Hg3Se2Te2Zn (Cm) was studied in PET-OMAD-S (machine-learned potential), where its bulk modulus K equals 47 GPa.